{"compound": "Ag2Pt", "space_group": "Immm, #71", "method": "r²SCAN", "bulk modulus [GPa]": 148}
{"compound": "CsLiMg2O3", "space_group": "Ama2, #40", "method": "r²SCAN", "bulk modulus [GPa]": 73}
{"compound": "Pt6Pb2Si", "space_group": "P-62m", "method": "r²SCAN", "bulk modulus [GPa]": 129}
{"compound": "BaO15Tl3V5", "space_group": "P-1, #2", "method": "r2SCAN+rVV10", "bulk modulus [GPa]": 33}
{"compound": "Al8Co4Ti3", "space_group": "Fm-3m, #225", "method": "r²SCAN", "bulk modulus [GPa]": 158}
{"compound": "Cs3BO3", "space_group": "R-3c", "method": "r²SCAN", "bulk modulus [GPa]": 29}
{"compound": "K2Cr4O13", "space_group": "P21/c", "method": "r²SCAN", "bulk modulus [GPa]": 17}
{"compound": "K2O7SrTa2", "space_group": "I4/mmm, #139", "method": "r²SCAN", "bulk modulus [GPa]": 111}
{"compound": "Sr5Pb3F", "space_group": "I4/mcm", "method": "r²SCAN", "bulk modulus [GPa]": 32}
{"compound": "AlTaO4", "space_group": "P-421m", "method": "r²SCAN", "bulk modulus [GPa]": 240}
{"compound": "CoNi2Si", "space_group": "P4/mmm, #123", "method": "r²SCAN", "bulk modulus [GPa]": 232}
{"compound": "Nd3AcCu4O12", "space_group": "Im-3", "method": "r²SCAN", "bulk modulus [GPa]": 178}
{"compound": "Mg5TeSe4", "space_group": "I4/m", "method": "r2SCAN+rVV10", "bulk modulus [GPa]": 64}
{"compound": "AlGaSe3", "space_group": "Pnma, #62", "method": "r2SCAN+rVV10", "bulk modulus [GPa]": 40}
{"compound": "half-Heusler AsLiMg", "method": "r²SCAN", "bulk modulus [GPa]": 51}
{"compound": "GeY", "space_group": "Pnma, #62", "method": "r²SCAN", "bulk modulus [GPa]": 86}
{"compound": "N4Sc4Zr", "space_group": "C2/m, #12", "method": "r²SCAN", "bulk modulus [GPa]": 178}
{"compound": "LiPt2", "space_group": "P-3m1, #164", "method": "r2SCAN+rVV10", "bulk modulus [GPa]": 166}
{"compound": "Ac4Si2PO8Cl", "space_group": "P21/m", "method": "r2SCAN+rVV10", "bulk modulus [GPa]": 91}
{"compound": "β′-Eu2Mo3O12", "method": "r2SCAN+U", "bulk modulus [GPa]": 41}
{"compound": "MgO4SnZn", "space_group": "P4122, #91", "method": "r²SCAN", "bulk modulus [GPa]": 156}
{"compound": "K4FeSb3S8", "space_group": "P-1", "method": "r2SCAN+rVV10", "bulk modulus [GPa]": 19}
{"compound": "HfN2Y", "space_group": "R-3m, #166", "method": "PBEsol", "bulk modulus [GPa]": 226}
{"compound": "Re2Ta3", "space_group": "I4/mmm, #139", "method": "PBEsol", "bulk modulus [GPa]": 283}